Crystal & Space group & Method & Remark & Energy of mixing ΔE_mix (reference states: Sr₅S₄Se and Sr₅Te₄Se, both in space group C2/m) [meV per atom] \\
\hline
monoclinic Sr₅TeS₃Se & Cm & HSE06 & doubtful: it includes the strain energy of another functional's geometry & 27.09 \\